Calculated properties

With r²SCAN+rVV10, we obtain for a surface O atom (bonded to 3 Hf, and to Zn of the adsorbate; 1.6 Å below the adsorbate-free surface's top heavy atom) beside intact adsorbed ZnEt2 on (-111)-oriented monoclinic HfO2 after surface hydroxylation (2.3 × 10¹⁴ terminal and 2.3 × 10¹⁴ bridging OH groups/cm²) (θ = 0.76 nm⁻²) a shortest bond length O-Hf of 2.12 Å, a longest bond length O-Hf of 2.20 Å and a bond length O-Zn (to the adsorbate) of 2.05 Å.